DFT results

When tetragonal NaCuO (#139) is calculated with HSE06, the computed energy gap is 2.68 eV. We ran r2SCAN on cubic Li₂PdSn (#216) and found that its computed energy gap is 0.00 eV.